First-principles data

| Formula | Symmetry | System | Theory | Remark | Result | lab value |
|---|---|---|---|---|---|---|
| orthorhombic BaSr3Zr2S4Te4 | Amm2, No. 38 | - | HSE06 | - | Sr–neighbour distance averaged over the 9 closest atoms 3.448 angstrom | - |
| orthorhombic FePt2Mn | Cmmm, No. 65 | - | r²SCAN | - | magnetic moment per atom 2.1 μB per atom | - |
| monoclinic PbTiO3 | P2_1/m, No. 11 | - | r2SCAN+D3(BJ) | - | E_form -2.5 eV/atom | PbTiO3 (distorted CaTiO3 type, P4mm): formation enthalpy = -286.5 kcal/mol (298 K) |
| ScCu4P2 | P42/mnm | neutral P vacancy, 28-atom cell | r2SCAN+D3(BJ)-ATM | - | density of states within about 0.4 eV of the Fermi energy 0.300 states/eV per atom | - |
| tetragonal In2Ga2BAs5 | I-4m2, No. 119 | (100) slab, 7.9 Å slab | optB88-vdW | - | IP 4.5 eV | - |
| trigonal Ti2TaC2N | P-3m1, No. 164 | (10-10) slab, 10.6 Å slab | N12 | - | density of states within about 0.2 eV of the Fermi energy 0.397 states/eV per atom | - |
| trigonal Ba2Ca7 | P-31m, No. 162 | (0001) slab, 9.7 Å slab | SevenNet-l3i5 (machine-learned potential) | - | surface energy per unit area 0.2 J/m² | - |
| orthorhombic Mg2Y3Au3Zn | Amm2, No. 38 | (010) slab, 19.5 Å slab | r2SCAN+SOC | doubtful: it includes the strain energy of another functional's geometry | surface energy per unit area 1.4 J/m² | - |
| WMoRu6 | P-3m1 | (0001) surface, 8.6 Å film | HSE06 | - | workfunction 4.7 eV | - |
| cubic Co7Ga | Fm-3m, No. 225 | substitutional Pb impurity at the Ga site (Pb_{Ga}), sublattice concentration 1/4 | r2SCAN+rVV10 | - | energy of substitution 2.7 eV | - |
| tetragonal Zr2CrZn | P4/mmm, No. 123 | substitutional Ni impurity at the Cr site (Ni_{Cr}), sublattice concentration 1/8 | PBEsol | - | energy of substitution -1.0 eV | - |
| tetragonal Sc2Ru4GaAl | P4/mmm, No. 123 | - | r²SCAN | - | lattice parameter a 4.376 angstrom; cell length c 6.193 angstrom; D_calc 8.274 g cm⁻³; average distance from each atom to its closest neighbor 2.679 angstrom; Al–neighbour distance averaged over the 8 closest atoms 2.678 angstrom | - |
| rhombohedral Sn2PtSe6 | R-3, No. 148 | - | HSEsol | - | calculated lowest direct bandgap 1.827 eV; hole effective mass m_h* harmonically averaged over directions 0.362 m_e | - |
| monoclinic CaWO4 | P2/c, No. 13 | - | PBEsol | - | E_form -2.7 eV/atom | CaWO4 (I41/a): formation enthalpy = -1645.2 kJ/mol, or -2.8418 eV/atom (single crystal, 298 K) |
| tetragonal U4Ir4TlIn | P4/m, No. 83 | - | PBEsol | - | D_calc 16.86 g cm⁻³; average distance from each atom to its closest neighbor 2.797 angstrom; lattice parameter a 7.652 angstrom; cell length c 3.432 angstrom; In–neighbour distance averaged over the 14 closest atoms 3.227 angstrom; Tl–neighbour distance averaged over the 14 closest atoms 3.259 angstrom | - |
| cubic La7In | Fm-3m, No. 225 | substitutional Pb impurity at the In site (Pb_{In}), sublattice concentration 1/4 | PBEsol | - | density of states within about 0.4 eV of the Fermi energy 1.397 states/eV per atom | - |
| orthorhombic TaW3S4Se4 | Pmm2, No. 25 | substitutional Sb impurity at the Se site (Sb_{Se}) (next to 3 W), sublattice concentration 1/8 | MS1 | doubtful: it includes the strain energy of another functional's geometry | energy of substitution 2.2 eV | - |
| orthorhombic ZrNbFe2AsP | Pmn2_1, No. 31 | - | HSE03 | - | calculated VBM–CBM gap 0.0 eV | - |
| monoclinic AgGaP2Se4S2 | C2, No. 5 | - | mTASK | - | 50th-percentile optical transition energy 6.428 eV | - |
| tetragonal Mg2Y3Ag | P4/mmm, No. 123 | - | BLYP | - | density of states within about 0.2 eV of the Fermi energy 1.042 states/eV per atom | - |
| tetragonal Ba2Sc2O5 | P4/mmm, No. 123 | substitutional Sr impurity at the Ba site (Sr_{Ba}) (8-fold site), sublattice concentration 1/8 | HSE06 | - | calculated largest spacing between adjacent energy levels near the Fermi level 3.104 eV; calculated HOMO-LUMO gap 3.104 eV | - |
| trigonal YbPdTl | P31m, No. 157 | - | r2SCAN+SOC | doubtful: the average over energy may be far from the value at the Fermi level itself, and can even change the other way | density of states within about 0.4 eV of the Fermi energy 3.243 states/eV per atom | - |
| Bi4Te4SeS | P2/m | - | rev-vdW-DF2 | - | G_VRH 19.83 GPa; modulus of elasticity (Hill average) 49.39 GPa; highest Gamma-point phonon wavenumber of the calculated cell 174.0 cm^-1; ΔE_mix vs. R-3m Bi2Te2Se and R-3m Bi2Te2S 2.290 meV/atom; Hill-averaged Poisson ratio 0.245 | - |
| tetragonal Ag8Sn | I4/mmm, No. 139 | substitutional Pb impurity at the Ag site (Pb_{Ag}) (next to 10 Ag and 2 Sn), sublattice concentration 1/24 | r2SCAN+SOC | - | density of states within about 0.4 eV of the Fermi energy 0.264 states/eV per atom | - |
| tetragonal TaCo8 | I4/mmm, No. 139 | (110) slab, 10.6 Å slab | HSEsol | - | magnetic moment per atom 1.5 μB per atom | - |
| tetragonal Ba2InO3Cl | P4/nmm, No. 129 | (100) slab, 6.3 Å slab | PBEsol | - | surface energy per unit area 0.8 J/m² | - |
| orthorhombic Sc2Zn3Si | Fmmm, No. 69 | - | LDA | - | volume 16 Å^3/atom | - |
| monoclinic Be2Si2P3As | C2, No. 5 | - | vdW-DF-cx | - | calculated largest spacing between adjacent energy levels near the Fermi level 0.948 eV; calculated HOMO-LUMO gap 0.948 eV | - |
| orthorhombic Nb6Zr2VCr3 | Cmmm, No. 65 | - | PBEsol | - | polycrystalline longitudinal sound velocity 4.981 km/s; transverse elastic wave velocity in the polycrystal 1.785 km/s; Debye temperature from elastic constants 238.6 K | - |
| monoclinic Na2TlFeO4 | P2/m, No. 10 | neutral vacant O site (Va_{O}) (6-fold site), 32-atom supercell, referenced to the pure elements | r²SCAN | - | formation energy E_f 2.5 eV | - |
| TiMo3 | Cmmm | (100) surface, 9.4 Å film | PBEsol | - | workfunction 3.8 eV | - |
| Ga4P2AsSb | Pm | Si substituting for As, 1 in 4 | rMS-RPBEl | doubtful: it includes the strain energy of another functional's geometry | energy of substitution 1.1 eV | - |